First-principles data

When F-43m ScPdSb(110) on F-43m GaN(110) is calculated with r²SCAN+rVV10 with HSE06 band edges, the valence band offset E_v(ScPdSb) − E_v(GaN) is 2.20 eV and the conduction band offset E_c(ScPdSb) − E_c(GaN) is -0.400 eV.
We ran r²SCAN+rVV10 with HSE06 band edges on Pnma SrGd2O4(100) deposited on Fd-3m Ge(111), fit 3 (remark: 4f levels left out) and found that its valence band offset E_v(SrGd2O4) − E_v(Ge) is -2.74 eV and its conduction band offset E_c(SrGd2O4) − E_c(Ge) is 1.67 eV.
We ran r²SCAN+rVV10 with HSE06 band edges on R3m BaTiO3(11-20) deposited on F-43m GaAs(110) and found that its valence band offset E_v(BaTiO3) − E_v(GaAs) is -3.60 eV and its conduction band offset E_c(BaTiO3) − E_c(GaAs) is -1.24 eV.
We ran r²SCAN+rVV10 with HSE06 band edges on I-42d ZnSnAs2(100) deposited on F-43m InP(100), fit 2 and found that its valence band offset E_v(ZnSnAs2) − E_v(InP) is 0.537 eV and its conduction band offset E_c(ZnSnAs2) − E_c(InP) is -0.202 eV.
We ran r²SCAN+rVV10 with HSE06 band edges on P4/nmm PrOCl(001) deposited on R3m BaTiO3(11-20) (remark: 4f levels left out) and found that its valence band offset E_v(PrOCl) − E_v(BaTiO3) is -0.0764 eV and its conduction band offset E_c(PrOCl) − E_c(BaTiO3) is 2.15 eV.
We ran r²SCAN+rVV10 with HSE06 band edges on P42/mnm SnO2(100) on P42/m PdS(101) and found that its valence band offset E_v(SnO2) − E_v(PdS) is -1.93 eV and its conduction band offset E_c(SnO2) − E_c(PdS) is 0.0428 eV.
We ran r²SCAN+rVV10 with HSE06 band edges on P63/mmc Na3P(0001) on P63/mmc BN(0001) and found that its valence band offset E_v(Na3P) − E_v(BN) is 3.81 eV and its conduction band offset E_c(Na3P) − E_c(BN) is -0.545 eV.
When P6_3/mmc MoTe2(0001) deposited on P4_2/mnm TiO2(100) is calculated with r²SCAN+rVV10 with HSE06 band edges, the valence band offset E_v(MoTe2) − E_v(TiO2) is 2.73 eV and the conduction band offset E_c(MoTe2) − E_c(TiO2) is 0.565 eV.
When F-43m InAs(100) deposited on I-42m Cu2ZnSiTe4(001) is calculated with r²SCAN+rVV10 with HSE06 band edges, the valence band offset E_v(InAs) − E_v(Cu2ZnSiTe4) is 0.519 eV and the conduction band offset E_c(InAs) − E_c(Cu2ZnSiTe4) is -0.0685 eV.
When P6_3/mmc MnTe(0001) deposited on F-43m BeTe(111)B is calculated with r²SCAN+rVV10 with HSE06 band edges, the valence band offset E_v(MnTe) − E_v(BeTe) is -0.803 eV and the conduction band offset E_c(MnTe) − E_c(BeTe) is -2.12 eV.
When P2_1/c HfO2(10-1) deposited on Pmc2_1 ScAlN2(010) [wurtzite (10-10)], fit 2 is calculated with r²SCAN+rVV10 with HSE06 band edges, the valence band offset E_v(HfO2) − E_v(ScAlN2) is -1.42 eV and the conduction band offset E_c(HfO2) − E_c(ScAlN2) is 0.0396 eV.
When P4/nmm BiOF(001) deposited on Fd-3m Si(100) is calculated with r²SCAN+rVV10 with HSE06 band edges, the valence band offset E_v(BiOF) − E_v(Si) is -3.59 eV and the conduction band offset E_c(BiOF) − E_c(Si) is -0.506 eV.
When Pnma Sb2Se3(101) deposited on P4/nmm BaZrN2(001) is calculated with r²SCAN+rVV10 with HSE06 band edges, the valence band offset E_v(Sb2Se3) − E_v(BaZrN2) is -0.765 eV and the conduction band offset E_c(Sb2Se3) − E_c(BaZrN2) is -1.41 eV.
When Ama2 Sr2GeSe4(010) deposited on P-4m2 AlInAs2(100) [zincblende (110)] is calculated with r²SCAN+rVV10 with HSE06 band edges, the valence band offset E_v(Sr2GeSe4) − E_v(AlInAs2) is -1.08 eV and the conduction band offset E_c(Sr2GeSe4) − E_c(AlInAs2) is 0.158 eV.
When F-43m AlAs(110) deposited on Pnma GeSe(100) is calculated with r²SCAN+rVV10 with HSE06 band edges, the valence band offset E_v(AlAs) − E_v(GeSe) is -0.527 eV and the conduction band offset E_c(AlAs) − E_c(GeSe) is 0.121 eV.
We ran r²SCAN+rVV10 with HSE06 band edges on F-43m InSb(110) deposited on Fm-3m BaO(100) and found that its valence band offset E_v(InSb) − E_v(BaO) is 1.85 eV and its conduction band offset E_c(InSb) − E_c(BaO) is -1.28 eV.